DFT results

Compound  Symmetry  Case  Method  Remark  Initial-state Hf 4f core-level binding energy shift relative to the pristine crystal for an atom 2.8 Å from the defect center [eV]  Initial-state ΔE_B(Hf 4f), defective minus perfect crystal, for a single atom 2.9 Å from the defect centre (lower signed value of 2 site types there) [eV]  Hf 4f BE shift vs. defect-free bulk in the initial-state approximation (single atom 2.9 Å from the defect centre, higher-valued of 2 environments at this distance) [eV]  Initial-state Hf 4f core-level binding energy shift relative to the pristine crystal for an atom 3.8 Å from the defect center [eV]  Initial-state ΔE_B(Hf 4f), defective minus perfect crystal, for a single atom 3.9 Å from the defect centre (lower signed value of 2 site types there) [eV]  Hf 4f BE shift vs. defect-free bulk in the initial-state approximation (single atom 3.9 Å from the defect centre, higher-valued of 2 environments at this distance) [eV]
monoclinic HfO2  P21/c  C on O's site next to Si on Hf's site, charge -2, on the O site with 4 Hf at 2.14 to 2.25 Å  r2SCAN  such values missed their lab check, which had only other elements; the frozen core may make Hf's shifts 10 to 20% too large  -1.01  -1.01  -0.66  -0.03  -0.70  -0.64